Simulation summary

With r²SCAN, we obtain for hexagonal AgAuCr2Se4 (silver gold chromium selenide) (P-6m2, hexagonal) an electron effective mass in the ab plane of 0.60 m_0 and an electron m* (∥ c) of 1.4 m_0. Calculations on orthorhombic intermetallic CaCu6In6 (Immm, orthorhombic) with r²SCAN yield a formation enthalpy of -0.16 eV per atom. With r²SCAN, we obtain for tetragonal intermetallic Mg5Ga4Al4 (I4/m, tetragonal) a plasma energy ħω_p of 5.38 eV, a root-mean-square Fermi velocity of 7.72 ×10⁵ m/s, a product of electrical resistivity ρ and carrier mean free path λ of 13.9 ×10⁻¹⁶ Ω m², a plasma frequency along the direction where it is lowest of 4.88 eV, a maximum plasma frequency of 6.25 eV and an electrical resistivity times electron mean free path (ρ·λ) for transport along the best axis of 11.1 ×10⁻¹⁶ Ω m². Calculations on tetragonal intermetallic MgInBi2 (P4/mmm, tetragonal) with r²SCAN+rVV10 (remark: metallic, and in good metals electrons carry most of the heat) yield a ratio of bulk modulus to shear modulus of 6.51, a P-wave velocity VP of 2.53 km s⁻¹, a transverse speed of sound of 0.90 km s⁻¹, a mean acoustic wave velocity of 1.03 km s⁻¹, a Debye temperature (ΘD) of 101 K and a minimum lattice thermal conductivity of 0.26 W/m-K. Calculations on monoclinic K3La2CeTe6 (potassium lanthanum cerium telluride) (C2/m, monoclinic) with r²SCAN+rVV10 yield an absolute local spin moment on Ce including SOC of 1.03 Bohr magnetons and a spin contribution to the total magnetic moment with SOC of 0.99 μB per formula unit. Calculations on cubic Cr4SnS8 (chromium tin sulfide) (F-43m, cubic) with r²SCAN shifted to the HSE06 gap yield a static refractive index n(0) of 3.04, an optical dielectric constant of 9.22, a real refractive index (589 nm) of 3.08, a direct absorption edge (α = 1 μm⁻¹) of 1.02 eV, a calculated onset–gap separation (E_onset − E_gap) of 0.12 eV and a direct absorption edge (α = 10 μm⁻¹) of 1.86 eV. Calculations on tetragonal BeCdSn2As4 (beryllium cadmium tin arsenide) (I-42m, tetragonal) with r²SCAN+rVV10 yield a calculated volume deformation potential of the minimum direct band gap of -3.85 eV and a bulk modulus B of 64.5 GPa. Calculations on monoclinic C6H4Au2Cl6N2S2 (C2/c, monoclinic) with r²SCAN+rVV10 yield an electron effective mass mn* (density of states) of 5.0 m_0, a conduction-band effective DOS at 300 K of 2.8e+20 per cm³, an energy distance from the lowest conduction band to the next of 0.00 eV, a hole effective mass of 7.1 m_0, a hole density-of-states effective mass of 6.7 m_0 and a NV (300 K) of 4.3e+20 per cm³. With r²SCAN, we obtain for monoclinic Li4PtIrO6 (lithium platinum iridium oxide) (C2, monoclinic) an E_hull of 28 meV per atom, a cohesive energy (E_coh) of 4.51 eV per atom, a mass density of 7.65 g/cc, a formation energy E_f calculated with spin–orbit coupling (SOC) of -1.521 eV per atom and an E_coh (SOC) of 4.43 eV per atom. Calculations on Mn3Ge (Pm-3n) with r²SCAN yield a 3d-projected local density of states at the Fermi level per eV per manganese atom of 0.59, a 4s-projected local density of states at the Fermi level per eV per germanium atom of 0.020 and a 4p-projected local density of states at the Fermi level per eV per germanium atom of 0.16. Calculations on monoclinic Sr5C4S (Cm, monoclinic) with r²SCAN+rVV10 yield a (ρλ)_max (worst transport axis) of 893 ×10⁻¹⁶ Ω m² and a degree of spin polarization of the current of -15 %. With r²SCAN, we obtain for Nb6CoSn2 (P-62m) a 4d-projected local density of states at the Fermi level per eV per niobium atom of 0.60, a 3d-projected local density of states at the Fermi level per eV per cobalt atom of 0.43, a 5s-projected local density of states at the Fermi level per eV per tin atom of 0.008 and a 5p-projected local density of states at the Fermi level per eV per tin atom of 0.054.